Computed values

nickel, (0001) thin film, ~10 Å thick, outermost Ni replaced by Au
functional: r2SCAN
calculated energy band gap: 0.00 eV